Calculated properties

Task: estimate the HISS result for O interstitial near the amorphous HfO2/amorphous InGaZnO4 interface (site 1.1 Å deep on the a-InGaZnO4 side of interface 1, coordination 1 Hf + 1 O + 1 Zn for q = +2, 2 In + 1 Zn for q = -2) (remark: one site in one model; shallow levels aren't counted; includes a wider rearrangement of the stack; the defect moves or rebonds away from this site).
Answer: stable charge with the Fermi level at the VBM of amorphous InGaZnO4 2 e and stable charge with the Fermi level at the CBM of amorphous InGaZnO4 -2 e

Task: estimate the transition-state theory with Eckart tunneling on PW6B95-D3(BJ)//ωB97X-D3(BJ) result for the protonolysis reaction SiCl(CH3)2(OH)(g) + H2O(g) → SiCl(CH3)(OH)2(g) + CH4(g) (remark: the same calculation in ωB97M-V missed its lab check on rates).
Answer: log10 of the rate constant in cm³ molecule⁻¹ s⁻¹ (100 °C, high-pressure limit) -37.0, log10 of the rate constant in cm³ molecule⁻¹ s⁻¹ (200 °C, high-pressure limit) -32.3, log10 of the rate constant in cm³ molecule⁻¹ s⁻¹ (300 °C, high-pressure limit) -29.3 and log10 of the rate constant in cm³ molecule⁻¹ s⁻¹ (400 °C, high-pressure limit) -27.1

Q: What does RPBE//r2SCAN+rVV10 give for Ge(111), with one Cl on each top Ge atom, after adsorbing 1.6 O per nm² (1.25 nm² cell) (remark: a rebuilt layer, which a real surface needn't reach; r2SCAN+rVV10 missed its lab check on level shifts)?
A: The shift of the vacuum level from the unmodified surface (against the potential deep in the slab) is 0.09 eV.

Task: estimate the r2SCAN on r2SCAN+rVV10 geometries result for 2H-phase WS2 (P63/mmc) with 4.17% Tc-for-W substitution (dopant concentration 7.7×10²⁰ cm⁻³) (no SOC, bulk layered, periodic neutral dopants at the undoped r2SCAN+rVV10 lattice constants, mm2 site) (remark: not checked against measurements; another form is close in energy, and other methods may prefer it).
Answer: calculated mean energy of the majority-spin Tc d level in the gap (above the valence band edge) 0.73 eV, calculated bottom of the majority-spin Tc d level in the gap (above the valence band edge) 0.54 eV, calculated top of the majority-spin Tc d level in the gap (above the valence band edge) 0.80 eV, filling of the majority-spin Tc d level in the gap 99 % and share on Tc of the majority-spin Tc d level in the gap 32 %

Task: estimate the ωB97X-D3(BJ) result for the product complex of the gas-phase protolysis Sc(N(CH3)2)3 + CH3OH → Sc(N(CH3)2)2(CH3O) + HN(CH3)2 (singlet).
Answer: H-N distance (bond that the reaction forms) 1.02 Å and H-N Mayer bond order (bond that the reaction forms) 0.95

Task: estimate the r2SCAN on HSE06 geometries result for the V_Al–Hf_Al complex in theta-Al2O3 (charge -1, spin 1/2, on the Al site with 4 O at a mean 1.77 Å and the Al site with 6 O at a mean 1.93 Å, about Cs symmetry, nucleus: Al with 6 O at 1.84 to 1.97 Å, part of the defect, 3.48 Å from the atom with the most spin) (remark: the isotropic part lacks core polarization).
Answer: isotropic ²⁷Al hyperfine coupling a -0.66 MHz and axial ²⁷Al hyperfine coupling b (A∥ = a + 2b) 0.45 MHz

Task: estimate the rev-vdW-DF2 result for the band of the O-H stretch of weakly hydrogen-bonded OH bonded to Si (the higher in wavenumber of 2 such; 2 modes per cell) at the reacting site before the step Mo(CO)6 → Mo(CO)5* + CO on α-cristobalite SiO2(101) with 4.9 single silanols per nm² (1.6 nm² cell) (remark: not checked against measurements).
Answer: infrared intensity (per cell, field normal to the surface) 6.1 km/mol

Q: What does PBEsol on r2SCAN geometries give for Ca dissolved in W (#229) (remark: the same calculation in r2SCAN missed its lab check on differences between solutes)?
A: The equilibrium activation energy of diffusion by vacancies, from its most stable site is 4.85 eV.

Q: What does ωB97M-V/SMD//B3LYP-D4 with no outer waters give for aqueous [Bi(C2HO4)(H2O)6]²⁺ (dodecahedral, singlet, ligand bound by 2 carboxyl O, protonated at carboxyl O; ligand, in any protonation state: oxalate)?
A: The lowest Wiberg bond order from Bi to the ligand's carboxyl O is 0.18, the highest Wiberg bond order from Bi to the ligand's carboxyl O is 0.32, the lowest Wiberg bond order from Bi to water is 0.20 and the highest Wiberg bond order from Bi to water is 0.25.

Q: What does RPBE give for Hf at the coincidence interface of Ru(0001) with β-Si3N4(0001) (one solute atom per 1.58 nm², matched at 25:3 surface cells, rotated by 30°, Si3N4 strained by 2.6% and 2.6%) (remark: the same calculation in r2SCAN missed its lab check; an idealized interface, with no sites tried inside the Si3N4; the fracture surfaces are metastable; includes a transfer of charge that parted faces wouldn't have)?
A: The Rice-Wang change in the work of separation per solute atom (negative if embrittling) (solute on the Si3N4 fracture surface) is 0.15 eV.

Q: What does ωB97M-V/C-PCM//B3LYP-D4 give for attack by two HF(aq) on the SiN_x model cluster Si(OH)3-NHSi(OH)3 with rupture of the Si–N bond (associative route in 1 M pre-associated etchant with 3 extra explicit solvent waters) (remark: this method missed its lab check; the change with temperature is unreliable; ωB97M-V's Si-N barriers are far below those from measured etch rates)?
A: The log10 of the Eyring rate per bond in s⁻¹ (80 °C, 1 mol/L of preassociated etchant) is 4.9.

Task: estimate the PBEsol on r2SCAN geometries result for the point defect Cr_Pd in Pd2Si (#189) (energetically preferred site among the inequivalent ones) (remark: not checked against measurements).
Answer: solution energy (against bulk Cr and bulk Pd) 1.55 eV

Q: What does harmonic transition-state theory on optB88-vdW//rev-vdW-DF2 give for the conversion of surface-bound H2O to surface-bound OH and one H adatom on Ir(111) with acac preadsorbed at an areal density of 3.1 nm⁻² (1.61 nm² cell, acac: acetylacetonate) (remark: the same calculation in rev-vdW-DF2 missed its lab check on clean surfaces' barriers; the layer rearranges into a lower form than its reference; the layer has a lower arrangement that the search missed; the barrier may be too high, as the path starts above the reactants' lowest state; counts from the reactant's rearranged layer; the top may be too high, as its layer is in a higher form than the reactant's; the search may have missed a lower arrangement of the layer)?
A: The log10 of the forward rate constant in s⁻¹ (200 °C) is 4.7, the log10 of the forward rate constant in s⁻¹ (300 °C) is 6.2 and the log10 of the forward rate constant in s⁻¹ (400 °C) is 7.3.

Q: What does harmonic transition-state theory on RPBE//rev-vdW-DF2 give for the reaction SiOC(CH3)(CHC(CH3)(O))* → acac* + Si* on Co/Si-terminated CoSi2(110) (acac: acetylacetonate)?
A: The log10 of the forward rate constant in s⁻¹ (200 °C) is 3.5, the log10 of the forward rate constant in s⁻¹ (300 °C) is 4.9, the log10 of the forward rate constant in s⁻¹ (400 °C) is 6.0 and the log10 of the backward rate constant in s⁻¹ (300 °C, per site at unit coverages) is 5.4.

Q: What does DD-PBE0 on HSE06 geometries give for Zn on Al's site next to a vacancy of Al in wurtzite AlN (P63mc) (charge -1, spin 3/2, about Cs symmetry, nucleus: Al with 4 N at 1.83 to 1.90 Å, 3.86 Å from the atom with the most spin, mean of 2 alike)?
A: The quadrupole coupling eQVzz/h of ²⁷Al is -6.58 MHz and the net spin on the atom (in its Voronoi cell) is 0.003 electrons.

Q: What does r2SCAN ΔSCF give for a Zn atom (neighbours O at 1.89, 1.91, 1.92 and 2.05 Å; nearest metal Ga at 2.78 Å) in amorphous Ga-Zn mixed oxide with a molar Ga-to-Zn ratio of 2:1 (pristine structure from quench run 5) (remark: not checked against measurements; a learned potential made the glass)?
A: The core-level Zn 2p binding-energy shift (relative to its element's mean in the defect-free film) is -0.22 eV.

Task: estimate the rev-vdW-DF2 result for one iodine atom incorporated on the silicon sublattice of TiSi at 3.4 Å below the Si/Ti-terminated (210) face (axes b < c < a) (remark: this method missed its lab check on pure metals).
Answer: substitution energy (I taken from gaseous HI minus ½ H2, Si returned to solid Si) 3.64 eV and segregation energy (from the like site 5.0 Å deep, negative if this site is favored) 0.04 eV

Task: estimate the r2SCAN on HSE06 geometries result for the V_C–Ge_C complex in diamond (C) (charge +1, spin 1/2, about C2h symmetry, nucleus: Ge with 6 C at 2.02 to 2.04 Å, part of the defect, 2.02 Å from the atom with the most spin) (remark: the isotropic part lacks core polarization).
Answer: isotropic ⁷³Ge hyperfine coupling a 53.0 MHz and axial ⁷³Ge hyperfine coupling b (A∥ = a + 2b) -0.81 MHz

Task: estimate the PBE0-D3(BJ)//ωB97X-D3(BJ) result for the association complex formed by MoH2Cl2 and BH3 in the gas phase before they exchange ligands to yield MoH3Cl and BH2Cl (spin multiplicity 3) (remark: not checked against measurements).
Answer: enthalpy at 298 K relative to the separated reactants -174.2 kJ/mol

Task: estimate the PBE0-D3(BJ)/SMD//B3LYP-D4 result for the rupture of the Si–N linkage upon HF2⁻ attack on Si(OH)3–NH2 (a molecular model of silicon nitride) in aqueous media (1 M etchant, 6 more waters treated explicitly, associative channel) (remark: this method missed its lab check).
Answer: Gibbs energy of the reactant complex relative to the separated reactants (25 °C) -9.2 kJ/mol, Gibbs energy of the first transition state relative to the separated reactants (Si-F forms, 25 °C) 24.7 kJ/mol, Gibbs energy of the intermediate relative to the separated reactants (adduct, 25 °C) -26.4 kJ/mol, Gibbs energy of the second transition state relative to the separated reactants (Si-N breaks, 25 °C) -17.9 kJ/mol and Gibbs energy of the product complex relative to the separated reactants (25 °C) -49.6 kJ/mol

Q: What does HSE06 on r2SCAN geometries give for an O atom (bonded to 1 Ga and 3 Zn; to 1 Ga and 2 Zn without the defect; 3.88 Å from the defect) at an O vacancy holding two H (charge +2; as one H on metal and a hydroxyl; the missing O was bonded to 1 Ga and 3 Zn; nearest metals Ga at 1.7 Å, Zn at 2.3 Å, Zn at 2.8 Å, Zn at 3.0 Å and Zn at 3.4 Å) in amorphous Ga-Zn mixed oxide with a molar Ga-to-Zn ratio of 1:2 (remark: such values missed their lab check; a learned potential made the glass; the sign means little, as η is near 1)?
A: The quadrupole coupling C_Q of ¹⁷O is -2.70 MHz.

Q: What does CCSD(T) with measured sublimation enthalpies and rev-vdW-DF2's formation energy of the solid give for the reaction Ti(N(CH3)2)3Cp(g) + 4 SiH2I2(g) → TiSi2(s) + CpH(g) + 2 SiI4(g) + 3 CH3NCH2(g) + 5 H2(g)?
A: The reaction enthalpy at 298 K is 3.37 eV.

Task: estimate the DFT (r2SCAN) result for the point defect Br_i in AlIr (#221) (lowest-energy site, Br coordinated by 2 Al and 4 Ir) (remark: the real crystal is probably full of vacancies, unlike this ideal one).
Answer: Bader charge of Br -0.74 e and Bader volume of Br 15.6 Å³

Task: estimate the r2SCAN+rVV10 result for interstitial H near the interface of amorphous Al2O3 on SnO(001) (0.0 Å into the SnO from interface 1, bonded to 1 O at charge +1, bonded to 1 Sn at charge -1, Fermi level at the VBM of SnO, against H2 molecules) (remark: one site in one model; not checked against measurements).
Answer: formation energy (charge -1) 1.00 eV